Calculated properties

Ba2 K1 Te3 (C2/m, no. 12) | DFT-HSE06 | computed minimum direct band gap 1.95 eV
Cd4 O1 Zr2 (R-3m, no. 166) | DFT-r2SCAN | D_calc 8.16 g/cm³ | cohesive energy per atom 3.43 eV atom⁻¹ | DOS(E_F) 0.499 per eV per atom